First-principles data

DFT-LDA predicts that Ru3Ga(0001) surface in P6_3/mmc (4.4 Å film) has a net moment of 0.00 μB/atom.

GGA-PBE gives CoCu(1 0 0) surface in C2/m (4.1 Å film) a net moment of 0.90 μB/atom.

BLYP gives CoAl2(11-20) surface in P-3m1 (6.9 Å film) a net moment of 0.29 μB/atom.

rev-vdW-DF2 gives a free-standing 2D crystal of β-H2CoO2 (3 layers) a net moment of 0.60 μB/atom.